Ag4Ni2PtCo (space group I4mm, tetragonal) by MS-B86bl (remark: doubtful: it includes the strain energy of another functional's geometry) -> heat of formation 0.24 eV per atom
CoPt4Ni2Cu (space group P4mm) by HSE06 hybrid DFT (remark: doubtful) -> atomic volume 13.7 Å³ per atom